crystal	space group	theory	electron mass m* in the basal (ab) plane [mₑ]	effective electron mass in the c direction [mₑ]
AgZnF3	R-3	DFT-r2SCAN	0.49	0.46